First-principles data

DFT (PBE) run on CaHfTa2O8 (P2) finished: min. Ta–1NN distance = 1.895 angstrom, first-shell Ta bond distance (max.) = 2.067 angstrom